PBEsol on HSE06 geometries predicts that Sn on In's site next to a vacancy of In in bixbyite In2O3 (Ia-3) (charge -1, spin 1/2, on the In site with 6 O at a mean 2.18 Å and the In site with 6 O at a mean 2.19 Å, about C1 symmetry, nucleus: In with 6 O at 2.11 to 2.24 Å, 2.23 Å from the atom with the most spin) (remark: this charge is never the stable one; the isotropic part lacks core polarization) has an isotropic ¹¹⁵In hyperfine coupling a of -126 MHz and an axial ¹¹⁵In hyperfine coupling b (A∥ = a + 2b) of 0.80 MHz.
PBEsol on HSE06 geometries gives substitutional Li on the Zn site in indium gallium zinc oxide (InGaZnO4) (P2/m) (Ga and Zn ordered in rows, charge +1, spin 1, about C1 symmetry, nucleus: In with 6 O at 2.15 to 2.26 Å, 3.09 Å from the atom with the most spin) (remark: the isotropic part lacks core polarization) an isotropic ¹¹⁵In hyperfine coupling a of -27.2 MHz and an axial ¹¹⁵In hyperfine coupling b (A∥ = a + 2b) of -0.44 MHz.